Simulation summary

formula & symmetry & case & theory & conduction band minimum below the vacuum level [eV] \\
\hline
In2Cs2As2O & #12 & (0 1 0) surface plane, 10.8-Å-thick slab & DFT (PBEsol) & 3.06 \\
avogadrite (potassium tetrafluoroborate) & - & (1 0 0) surface plane, 4.3-Å-thick slab & rev-vdW-DF2 & 1.64 \\